Q: What does HSE06 give for ZnCdHg2Te4 in P-42m (remark: doubtful: it includes the strain energy of another functional's geometry)?
A: The formation energy referenced to the P-43m phases of ZnHg<sub>3</sub>Te<sub>4</sub> and ZnCd<sub>3</sub>Te<sub>4</sub> is 0.745 meV per atom.